{"formula": "orthorhombic Lu2Fe3Si4", "sg": "Cmcm", "xc": "r2SCAN meta-GGA", "remark": "the magnetic order is undecided", "largest atomic magnetic moment [μB]": 2.57, "magnetisation μ0M [T]": 0.00, "magnitude of the spin polarization at the Fermi level [%]": 0.00, "energy gain of the FM state over the most stable alternative spin configuration [meV per magnetic atom]": -2}
{"formula": "tetragonal TiTcO4", "sg": "I4_1md", "xc": "HSE06 hybrid DFT", "calculated smallest direct band-gap energy Eg,dir [eV]": 1.76}
{"formula": "Y4Fe3CoB4", "sg": "P-42m", "xc": "r2SCAN meta-GGA", "shear modulus of elasticity [GPa]": 49, "Young modulus [GPa]": 123}
{"formula": "chalcopyrite MgSiN2", "xc": "derived from VASP (r²SCAN) and from the RPA on formation and cohesion (on r²SCAN's orbitals)", "abs(ΔEf(RPA) − ΔEf(DFT)) [eV/atom]": 0.05}
{"formula": "Sn(OH)Br", "sg": "R3m", "xc": "r²SCAN+rVV10", "volume [A^3/atom]": 19.8}
{"formula": "Au2RuSe2", "sg": "P1", "case": "no spin", "xc": "r²SCAN+rVV10", "E_f [eV/atom]": -0.04}
{"formula": "GaNbWS5", "sg": "P3", "xc": "r²SCAN+rVV10", "volume [A^3/atom]": 19.9}
{"formula": "orthorhombic Ba3FeWN5", "sg": "Cmc2_1", "xc": "r2SCAN meta-GGA", "largest atomic magnetic moment [μB]": 3.10, "magnetisation μ0M [T]": 0.00, "energy gain of the FM state over the most stable alternative spin configuration [meV per magnetic atom]": -579}